We ran PET-OMat-S+D3(BJ) (machine-learned potential) on YVS4 (P-1) and found that its volume is 23.2 Å³ per atom.
When InGa2Al (R-3m, no. 166) is calculated with r²SCAN, the density of states within about 0.2 eV of the Fermi level is 0.402 states/eV per atom, the mean Fermi velocity is 12.13 10⁵ m/s, the Drude plasma energy (mean over directions) is 10.44 eV, the Drude plasma energy (in the basal plane) is 10.46 eV, the Drude plasma energy (along c) is 10.39 eV and the resistivity times mean free path, ρλ (mean over directions) is 6.511 10⁻¹⁶ Ω m².
We ran LDA+U on MgCdCu2O4 (R3m) and found that its magnetic moment is 0.21 μB per atom.
When NaBrF2 (P6_3/mmc, no. 194) (at p = 4 GPa) is calculated with TPSS, the calculated smallest direct gap is 1.663 eV.